Calculated properties

ωB97X-D3(BJ) gives the gas-phase protolysis WOF4 + CH3CH(CH3)OH → WO(CH3CH(CH3)O)F3 + HF a W-O distance (new bond in the first product) of 1.84 Å, a W-O Mayer bond order (new bond in the first product) of 1.20, a Hirshfeld charge on the W in the first product of 0.92 e, a H-F distance (new bond in the second product) of 0.93 Å and a H-F Mayer bond order (new bond in the second product) of 0.97. r2SCAN predicts that the W-O pair (W on Al's site and interstitial O) in CuAl2 (space group I4/mcm) (θ phase structure, 96-site supercell) has a W-O distance (in the most stable configuration found) of 3.59 Å.